Calculated properties

Task: estimate the r²SCAN result for ZrSiO4 (space group P4/mmm, tetragonal).
Answer: theoretical band gap Eg 0.43 eV
In the lab, ZrSiO4 (phase not stated) shows a band gap of 6.5 eV (approximate).

Task: estimate the r2SCAN0 result for TaTiGaO6 (space group P42nm, tetragonal) (at a pressure of 7.5 GPa).
Answer: theoretical band gap Eg 4.59 eV

Task: estimate the optB88-vdW result for HfTe2 (space group Pa-3, cubic).
Answer: theoretical band gap Eg 0.00 eV

Q: What does B3LYP give for TiSi2O6 (space group C2, monoclinic)?
A: The theoretical band gap Eg is 6.39 eV.

Task: estimate the HSE06 result for a two-dimensional structure of ZrWS4.
Answer: theoretical band gap Eg 0.00 eV

Q: What does HSE06@PBE give for GaInSe2 (space group R3m, rhombohedral)?
A: The theoretical band gap Eg is 0.78 eV.

Task: estimate the r²SCAN result for Ga4PBi2Sb (space group I-42m, tetragonal).
Answer: theoretical band gap Eg 0.00 eV

Task: estimate the PBEsol result for TiHfPb2O6 (space group I4mm, tetragonal) (under biaxial strain of +2% in the (100) plane).
Answer: theoretical band gap Eg 2.08 eV

Q: What does r2SCANh give for ZnMg3O4 (space group R-3m, rhombohedral) ([11-20] axis strained uniaxially by +0.5%)?
A: The theoretical band gap Eg is 4.72 eV.

Task: estimate the PBE result for NbSi3C2Ge2 (space group P3m1, trigonal) (at a pressure of 4 GPa).
Answer: theoretical band gap Eg 0.00 eV

Task: estimate the LDA result for fluorite-type Ga2Pt (space group Fm-3m, cubic) (under biaxial strain of +0.8% in the (001) plane).
Answer: theoretical band gap Eg 0.00 eV
Measurements on unstrained Ga2Pt (CaF2 type, Fm-3m) find a band gap of 0 eV (a metal, no gap).

Task: estimate the HSE06 result for SrHgCl3 (space group R3c).
Answer: theoretical band gap Eg 0.00 eV

Q: What does r²SCAN give for Si2N2O (space group Cmc21, orthorhombic) (under biaxial strain of -1.5% in the (001) plane)?
A: The theoretical band gap Eg is 5.86 eV.

Task: estimate the r²SCAN result for AlGaN2 (space group P3m1, trigonal) (25% unlike-species pairs, P3m1 ordering).
Answer: theoretical band gap Eg 3.21 eV

Task: estimate the HSE06+D3(BJ) result for In7P5As2 (space group Imm2, orthorhombic) (29% unlike-species pairs, Imm2 ordering).
Answer: theoretical band gap Eg 1.05 eV

Q: What does MS2 give for AlGaIn6As8 (space group Pm, monoclinic)?
A: The theoretical band gap Eg is 0.21 eV.

Q: What does optB88-vdW give for CdSc2S4 thiospinel?
A: The theoretical band gap Eg is 0.97 eV.
Experiment gives CdSc2S4 (Fd-3m) a band gap of 2.3 eV (spinel).

Q: What does PBEsol give for WPtS2Te2 (space group Cm)?
A: The theoretical band gap Eg is 0.00 eV.

Q: What does LDA give for Te-I (under biaxial strain of -1.6% in the (0001) plane)?
A: The theoretical band gap Eg is 0.00 eV.
Experimentally, unstrained Te (P3121) has a band gap of 0.33 eV.

Q: What does HSE06 give for ZnMgO2 (space group P-6m2, hexagonal)?
A: The theoretical band gap Eg is 2.95 eV.
Measurements on Mg0.5Zn0.5O (alloy) find a band gap of 4.5 eV (film).

Q: What does LDA (VWN) give for pyrite-type RuS2 (space group Pa-3, cubic) (starting from the P1 structure)?
A: The theoretical band gap Eg is 0.66 eV.
In the lab, RuS2 (Pa-3) shows a band gap of 1.4 eV.

Q: What does r²SCAN give for Sr2K2Si2O7 (space group P-3, trigonal)?
A: The theoretical band gap Eg is 3.72 eV.

Task: estimate the HSE06 result for MnK2PI (space group Ima2, orthorhombic) (AFM stacking of FM (110) layers).
Answer: theoretical band gap Eg 1.90 eV

Task: estimate the HSEsol result for AgInOTe (space group P3m1, trigonal) (at the lattice parameters of YAgOTe).
Answer: theoretical band gap Eg 0.00 eV